Mg3Be2Te5 in Cmc21 was studied in DFT-HSE06, where its calculated Eg equals 3.5 eV.
cubic MoGa4 in F-43m, No. 216 was studied in DFT-r2SCAN, where its volume equals 17 Å³/atom.
Within r²SCAN+rVV10, CdCl2-type NiI2 in R-3m, No. 166 is found to have an energy difference ΔE = E(AFM) − E(FM) with both states in the same structure of -11.9 meV per magnetic atom, a change in ferromagnetic stabilization energy per 1% increase in volume of 1.23 meV per magnetic atom, a ratio of local moment magnitudes in the ferromagnetic state to those in the antiferromagnetic state of 1.01, a relative volume excess of the ferromagnetic state over the antiparallel spin state of 0.96 %, a fraction of the energy advantage of antiparallel over parallel spins lost on a 1% increase in volume of 10.4 % and an AFM stabilization energy relative to FM order at identical geometry of 12 meV per magnetic atom.
rhombohedral TlScSe2 in R-3m, No. 166 was studied in DFT-HSE06, where its calculated min. direct gap equals 2.02 eV and its D_calc equals 6.45 g/cm^3.